- La₂Pd₄InSi₃ in No. 115: HSE06 density of states within about 0.4 eV of the Fermi level 0.445 states/eV per atom
- RbNiBr₃ in No. 194, (101̄0) surface, thickness t = 6.3 Å: r2SCAN+rVV10 (remark: not the ground state) largest spin moment on one atom 1.545 μB
- La2Pd4InAl3 in C222, Cd substituting for Al (5-fold site), 1 in 9: PBEsol substitution energy 1.0 eV
- ZnHg₂In₃P₃S₃ in No. 8: HSE06 mean distance from Hg to its 4 nearest neighbours 2.605 Å, mean distance from Zn to its 4 nearest neighbours 2.407 Å
- Sc₆SiS₅ in No. 12, In dopant on a Si site (In(Si)), 1 in every 4 substituted: vdW-DF3-opt1 density of states within about 0.4 eV of the Fermi level 0.460 states/eV per atom
- Ti₂TaZn₆ in No. 191: r2SCAN+SOC density of states within about 0.4 eV of the Fermi level 0.619 states/eV per atom
- HfZr₂Ag in No. 123, (110) surface, thickness t = 11.1 Å: vdW-DF-cx (remark: doubtful) density of states within about 0.2 eV of the Fermi level 1.298 states/eV per atom
- ScPtAu in No. 107: PET-OMat-S (machine-learned potential) bulk modulus 126 GPa
- Mn₂Fe₂CoPd₂Ni in No. 69: PBEsol (remark: doubtful: the cell and its end members may not have kept one structure) energy of mixing from Fe4CoPd2Ni and Mn4CoPd2Ni in the I4/mmm structure 52.41 meV/atom
- ordered Mo₀.₅W₀.₅Se₃ in No. 38: GFN1-xTB (tight binding) volume 23 Å³ per atom
- CaRuGa2 in R-3m: r²SCAN lattice constant a 4.196 Å, lattice constant c 15.79 Å, density 5.804 g/cm³, mean distance to the nearest neighbour 2.664 Å, shortest distance between two atoms 2.508 Å
- Fe₃Co₂ in No. 139, (001) surface, thickness t = 14.1 Å: MACE-MPA-0 (machine-learned potential) surface energy 2.6 J/m²